Computed values

formula	space group	case	functional	result
CaGeRh2Tl	I4mm	at 5 gigapascals	PBEsol+DMFT	largest paramagnetic-state d-shell local moment at long times 0.025 Bohr magnetons; maximum short-time (τ = 0) d-shell moment 1.145 Bohr magnetons; quasi-particle mass in units of the bare band mass 1.062
AuCa2In4Ni	Amm2	-	PBEsol+DMFT	largest paramagnetic-state d-shell local moment at long times 0.048 Bohr magnetons; maximum short-time (τ = 0) d-shell moment 0.946 Bohr magnetons; quasi-particle mass in units of the bare band mass 1.067
MoSi2	Cmcm	-	PBEsol+DMFT	largest paramagnetic-state d-shell local moment at long times 0.075 Bohr magnetons; maximum short-time (τ = 0) d-shell moment 1.681 Bohr magnetons; quasi-particle mass in units of the bare band mass 1.056
PtTiZr	P4/nmm	-	PBEsol+DMFT	largest paramagnetic-state d-shell local moment at long times 0.099 Bohr magnetons; maximum short-time (τ = 0) d-shell moment 1.630 Bohr magnetons; quasi-particle mass in units of the bare band mass 1.075
Ru6Si4Zr	P-6m2	-	PBEsol+DMFT	largest paramagnetic-state d-shell local moment at long times 0.120 Bohr magnetons; maximum short-time (τ = 0) d-shell moment 1.474 Bohr magnetons; quasi-particle mass in units of the bare band mass 1.163
L12 Fe3Ge	-	(001)-plane biaxial strain: -0.8%	PBEsol+DMFT	largest paramagnetic-state d-shell local moment at long times 1.770 Bohr magnetons; maximum short-time (τ = 0) d-shell moment 2.316 Bohr magnetons
RuSe2	C2/m	-	PBEsol+DMFT	largest paramagnetic-state d-shell local moment at long times 0.049 Bohr magnetons; maximum short-time (τ = 0) d-shell moment 1.495 Bohr magnetons
CsCl-type GaRh	-	-	PBEsol+DMFT	largest paramagnetic-state d-shell local moment at long times 0.061 Bohr magnetons; maximum short-time (τ = 0) d-shell moment 1.170 Bohr magnetons; quasi-particle mass in units of the bare band mass 1.087